At the LAK with a full core hole on r²SCAN geometries level, the O atom (of those within 4 Å) whose 1s level changes most at an O vacancy (charge +2) in amorphous Ga2O3 (remark: such values missed their lab check; a learned potential made the glass; some sites aren't minima in HSE06; some sites include a lasting rearrangement of the glass) shows an O K-edge NEXAFS centroid position (528 to 548 eV, broadened by 1 eV, energy axis calibrated on the experimental ZnO peak, mean of 39 absorbing sites) of 538.71 eV, a spectral centre of mass of the O K-edge absorption (528 to 548 eV, 1 eV smearing, calibrated using the measured peak of ZnO, minimum among 39 sites) of 538.28 eV, an O K-edge absorption centroid (528–548 eV, 1 eV broadening, calibrated to the measured ZnO peak, maximum over 39 sites) of 539.11 eV, a 1σ width of the distribution of O K-edge spectral centroids over 39 absorbing sites of 0.22 eV, a center of gravity of the O K-edge absorption from 528 to 548 eV (mean of the 34 sites coordinated to 3 Ga, 1 eV broadening, energy scale calibrated to the measured ZnO peak) of 538.74 eV and a center of gravity of the O K-edge absorption from 528 to 548 eV (mean of the 3 sites coordinated to 4 Ga, 1 eV broadening, energy scale calibrated to the measured ZnO peak) of 538.55 eV. At the r²SCAN with a full core hole level, a random O atom in amorphous In-Ga-Zn oxide (In:Ga:Zn = 1:3:2) (defect-free) (remark: such values missed their lab check; a learned potential made the glass) shows an O K-edge XAS centroid (528–548 eV, 1 eV broadening, calibrated to the measured ZnO peak), averaged over the 4 sites bonded to 1 Ga and 2 Zn of 538.64 eV, an O K-edge XAS centroid (528–548 eV, 1 eV broadening, calibrated to the measured ZnO peak), averaged over the 3 sites bonded to 1 Ga and 3 Zn of 539.01 eV, an O K-edge XAS centroid (528–548 eV, 1 eV broadening, calibrated to the measured ZnO peak), averaged over the 4 sites bonded to 2 In and 1 Ga of 538.41 eV, an O K-edge XAS centroid (528–548 eV, 1 eV broadening, calibrated to the measured ZnO peak), averaged over the 7 sites bonded to 1 In and 2 Ga of 538.70 eV, a spectral center of mass of the oxygen K-edge XAS within 528–548 eV, after 1 eV broadening and alignment to the measured ZnO peak, mean over the 5 oxygen sites whose bonded neighbors are 1 indium, 1 gallium and 1 zinc of 538.63 eV and an O K-edge XAS centroid (528–548 eV, 1 eV broadening, calibrated to the measured ZnO peak), averaged over the 3 sites bonded to 1 In and 3 Zn of 538.48 eV.